Calculations on the reaction AlCl* → Al* + Cl* on Mo(110) with harmonic transition-state theory on optB88-vdW//rev-vdW-DF2 (remark: the same calculation in rev-vdW-DF2 missed its lab check on barriers) yield a log10 of the forward rate constant in s⁻¹ (200 °C) of 9.0, a log10 of the forward rate constant in s⁻¹ (300 °C) of 9.6, a log10 of the forward rate constant in s⁻¹ (400 °C) of 10.0, a log10 of the backward rate constant in s⁻¹ (300 °C, per site at unit coverages) of 7.8 and a log10 of the reaction probability per collision from the gas (300 °C) of 0.0.
With harmonic transition-state theory on r2SCAN+rVV10//rev-vdW-DF2, we obtain for NH2* dissociation to NH* + H* at the (0001) surface of ruthenium (remark: the same calculation in rev-vdW-DF2 missed its lab check on barriers) a log10 of the forward rate constant in s⁻¹ (200 °C) of 7.2, a log10 of the forward rate constant in s⁻¹ (300 °C) of 8.2, a log10 of the forward rate constant in s⁻¹ (400 °C) of 9.0 and a log10 of the backward rate constant in s⁻¹ (300 °C, per site at unit coverages) of 0.6.
Calculations on the reaction CHCHCHCHCHO* + O* → CCHCHCHCHO* + OH* on Ni(111) with harmonic transition-state theory on RPBE//rev-vdW-DF2 yield a log10 of the forward rate constant in s⁻¹ (200 °C, per site at unit coverages) of -0.1, a log10 of the forward rate constant in s⁻¹ (300 °C, per site at unit coverages) of 2.2, a log10 of the forward rate constant in s⁻¹ (400 °C, per site at unit coverages) of 3.9 and a log10 of the backward rate constant in s⁻¹ (300 °C, per site at unit coverages) of 3.9.
Calculations on the reaction CH2CHC* → CHCHC* + H* on Rh(111) with harmonic transition-state theory on rev-vdW-DF2 (remark: this method missed its lab check on barriers) yield a log10 of the forward rate constant in s⁻¹ (200 °C) of 8.4, a log10 of the forward rate constant in s⁻¹ (300 °C) of 9.2, a log10 of the forward rate constant in s⁻¹ (400 °C) of 9.8 and a log10 of the backward rate constant in s⁻¹ (300 °C, per site at unit coverages) of 8.4.
Calculations on the reaction cyclo[CH2CH2CH2CH2CHCH]* → cyclo[CH2CH2CH2CHCHCH]* + H* on Si-terminated C49-TiSi2(021) (axes a < c < b) with harmonic transition-state theory on rev-vdW-DF2 (remark: this method missed its lab check on barriers) yield a log10 of the forward rate constant in s⁻¹ (200 °C) of 3.7, a log10 of the forward rate constant in s⁻¹ (300 °C) of 5.4, a log10 of the forward rate constant in s⁻¹ (400 °C) of 6.7 and a log10 of the reaction probability per collision from the gas (300 °C) of -2.5.
Calculations on the surface step WCl6* + Si* → WCl5* + SiCl* on the (110) face of tungsten with harmonic transition-state theory on rev-vdW-DF2 (remark: this method missed its lab check on barriers; the path may rise further; only an estimate, as no saddle converged) yield a log10 of the forward rate constant in s⁻¹ (200 °C, per site at unit coverages) of 10.0, a log10 of the forward rate constant in s⁻¹ (300 °C, per site at unit coverages) of 10.4, a log10 of the forward rate constant in s⁻¹ (400 °C, per site at unit coverages) of 10.7 and a log10 of the backward rate constant in s⁻¹ (300 °C, per site at unit coverages) of -17.9.
With harmonic transition-state theory on optB88-vdW//rev-vdW-DF2, we obtain for the reaction Ir(CH3C(O)CC(CH3)O)(acac)2* → Ir(acac)2* + CH3C(O)CC(CH3)O* on Ir(111) (acac: acetylacetonate) (remark: the same calculation in rev-vdW-DF2 missed its lab check on barriers) a log10 of the forward rate constant in s⁻¹ (200 °C) of 6.3, a log10 of the forward rate constant in s⁻¹ (300 °C) of 7.6, a log10 of the forward rate constant in s⁻¹ (400 °C) of 8.4 and a log10 of the backward rate constant in s⁻¹ (300 °C, per site at unit coverages) of 2.7.
Calculations on the dissociation of adsorbed Ti(NH2)Br into adsorbed Ti(NH2) and Br on the N/Ti-terminated TiN(100) surface with harmonic transition-state theory on rev-vdW-DF2 (remark: this method missed its lab check on barriers) yield a log10 of the forward rate constant in s⁻¹ (200 °C) of -3.0, a log10 of the forward rate constant in s⁻¹ (300 °C) of 0.0, a log10 of the forward rate constant in s⁻¹ (400 °C) of 2.0 and a log10 of the backward rate constant in s⁻¹ (300 °C, per site at unit coverages) of 13.1.
With harmonic transition-state theory on rev-vdW-DF2, we obtain for the dissociation of adsorbed Mo(NH2)Cl3 into adsorbed Mo(NH)Cl3 and H on Mo/N-terminated β-Mo2N(001) (remark: this method missed its lab check on barriers) a log10 of the forward rate constant in s⁻¹ (200 °C) of 1.9, a log10 of the forward rate constant in s⁻¹ (300 °C) of 3.9 and a log10 of the forward rate constant in s⁻¹ (400 °C) of 5.3.
With harmonic transition-state theory on RPBE//rev-vdW-DF2, we obtain for the reaction Al(N(CH3)2)Br2* → Al(N(CH3)2)Br* + Br* on Al/Sc-terminated Al3Sc(111) a log10 of the forward rate constant in s⁻¹ (200 °C) of 12.8, a log10 of the forward rate constant in s⁻¹ (300 °C) of 12.9, a log10 of the forward rate constant in s⁻¹ (400 °C) of 13.0, a log10 of the backward rate constant in s⁻¹ (300 °C, per site at unit coverages) of 9.6 and a log10 of the reaction probability per collision from the gas (300 °C) of 0.0.
With harmonic transition-state theory on rev-vdW-DF2, we obtain for Cl loss from SiCl3CH3* to give SiCl2CH3* and Cl* on the Si-terminated (210) facet of TiSi (axis convention b < c < a) (remark: this method missed its lab check on barriers) a log10 of the forward rate constant in s⁻¹ (200 °C) of 8.8, a log10 of the forward rate constant in s⁻¹ (300 °C) of 9.4, a log10 of the forward rate constant in s⁻¹ (400 °C) of 9.8, a log10 of the backward rate constant in s⁻¹ (300 °C, per site at unit coverages) of -3.0 and a log10 of the reaction probability per collision from the gas (300 °C) of -1.8.